DFT-HSE06 gives an As vacancy near the interface of Al2O3 on cation-terminated In0.5Ga0.5As(001) (4.9 Å into the In0.5Ga0.5As from interface 1, the upper cation-terminated (001) face of In0.5Ga0.5As against Al2O3, site bonded to 2 Ga + 2 In) (remark: one site in one model; one charge is only metastable; includes a wider rearrangement of the stack; not converged with the cell's size; this method missed its lab check; includes rebonding) a Franck–Condon (vertical) charge transition level, 0 → -1, above the In0.5Ga0.5As valence band edge of 1.16 eV, a relaxation energy after the vertical transition from charge 0 to -1 of 0.46 eV, a Franck–Condon (vertical) charge transition level, -1 → 0, above the In0.5Ga0.5As valence band edge of 0.33 eV, a relaxation energy after the vertical transition from charge -1 to 0 of 0.37 eV and a ΔQ (0/-1) of 17.5 amu^½ Å. DFT-HSE06 predicts that a Si atom (bonded to 3 N at 1.72 to 1.86 Å and 1 Si at 2.46 Å; 3.5 Å from the defect's centre; 0.3 Å into the amorphous Si3N4 from the interface) at interstitial H (charge +1; 0.4 Å into the Si from the interface) in a stack of Si3N4 film on the Si(001) substrate (remark: one small model of the interface) has a ground-state intrinsic atomic orbital charge q_IAO of Si of 1.09 e. PBEsol ΔSCF on r2SCAN+rVV10 geometries gives a C atom (in C2H8N, which has no bond to the surface; bonded to 3 H and N; one of 2 alike) of reacted HNMe2 (turned into C2H8N (with H from the slab, with no bond to the surface)) on hydroxylated α-Al2O3(0001) substrate with 5.1 × 10¹⁴ terminal and 5.1 × 10¹⁴ bridging OH groups per cm² (coverage = 0.73/nm2) (remark: other products may be lower) a C 1s BE (vs. E_vac of the adsorbate-free surface, one-point calibration to experiment) of 292.42 eV. DFT-PBEsol predicts that the open step along [11-2] on the (111) surface of Ni (space group Fm-3m) (unreconstructed, one layer high, from the vicinal (132) surface with terraces 4.9 Å wide, for the Ni atom with 6 neighbours within 2.94 Å) has a z − z_bulk (z along the outward normal of the vicinal surface) of -0.14 angstrom, an average bond length change relative to bulk of -2.8 %, a centroid of the occupied d-projected DOS with respect to EF of -1.63 eV and a local magnetic moment of 0.78 μ_B. HSE06 on r2SCAN geometries gives a Ga atom (bonded to 4 O; 3.28 Å from the defect) at an O vacancy holding two H (charge 0; as two H on metals; the missing O was bonded to 2 Ga and 1 Zn; nearest metals Ga at 1.7 Å, Ga at 1.9 Å, Zn at 2.0 Å, Zn at 3.0 Å and Ga at 3.1 Å) in amorphous ternary oxide containing gallium and zinc in a mole ratio of 2 to 1 (remark: such values missed their lab check; a learned potential made the glass) a gallium-71 quadrupolar coupling C_Q of -17.1 MHz. DFT-PBEsol gives Y-doped anatase TiO2 with 2 Y substituting for Ti and 1 oxygen vacancy per 24 formula units (lowest-energy configuration found, zero stress, space group Pm, axes of the ideal anatase cell with a ≤ b) (remark: the same calculation in PBEsol on the r2SCAN+rVV10 structure missed its lab check) an ε∞ along a of 6.16, an optical dielectric constant along the b axis of 6.38 and a cc component of the high-frequency dielectric tensor ε∞ of 5.83. RPBE at r2SCAN's lattice gives the (Zr_Al–N_i) defect complex in AlN (defect charge +1, near-Cs geometry, strictly C1) (remark: the structure changed as it relaxed) a d(N–N) at the defect of 1.364 angstrom. r2SCAN on PBEsol geometries predicts that randomly placed Mo atoms on W sites in W (space group Im-3m) (25.0 per 100 lattice sites) has a density of states at the Fermi level of 0.45 states/(eV atom). r2SCAN+rVV10 predicts that a shorted capacitor of wurtzite Al0.67Sc0.33N (0001) on Pt(111) and under Hf-ended HfN(111) (8 cation planes thick, ordered alloy with zigzag chains of the rarer cation, fcc Pt and rock-salt HfN strained to fit the film, abrupt single-domain model, polarized toward the top interface, at the interface that the polarization points away from) (remark: not checked against measurements) has an areal density of contacts between nitrogen in the film and platinum in the electrode of 10.9 per nm², a minimum d(N–Pt) across the interface (film N, electrode Pt) of 2.10 angstrom, a mean separation of film N and electrode Pt atoms in contact across the interface of 2.14 angstrom, an areal density of contacts between scandium in the film and platinum in the electrode of 14.5 per nm², a minimum d(Sc–Pt) across the interface (film Sc, electrode Pt) of 2.64 angstrom and a mean separation of film Sc and electrode Pt atoms in contact across the interface of 3.29 angstrom. r2SCAN+rVV10 gives an O atom (bonded to C; one of 2 alike) of intact adsorbed dicobalt hexacarbonyl tert-butylacetylene on bare Mo(110) (coverage 0.65 per nm²) (remark: partly dissociated, with a bond stretched by over 18%) an O–C bond length of 1.14 angstrom and a height above the topmost non-hydrogen atom of the adsorbate-free surface of 4.7 angstrom. RPBE//r2SCAN+rVV10 predicts that the removal of one surface atom as ZnBr2(g) on initially bare amorphous InGaZnO4, after adsorbing 7.7 HBr per nm² (1.16 nm² cell) (remark: not checked against measurements; a rebuilt layer, which a real surface needn't reach; an upper bound; one patch of a glass that a learned potential made) has an E_removal (easiest site found, any ligands from the surface) of 0.16 eV. LAK on r2SCAN geometries gives an O atom (bonded to 4 Zn; 2.90 Å from the defect) at interstitial H (charge -1; as a hydroxyl; nearest metals Zn at 2.4 Å, Zn at 2.5 Å, Zn at 2.6 Å, Zn at 2.6 Å and Zn at 2.8 Å) in amorphous ternary oxide containing gallium and zinc in a mole ratio of 1 to 5 (remark: such values missed their lab check; a learned potential made the glass; it may ionize in a larger cell; metals trap two of the electrons, and in HSE06 such forms are almost never as stable as charge +1; includes a lasting rearrangement of the glass) a ¹⁷O QCC (C_Q) of -1.38 MHz.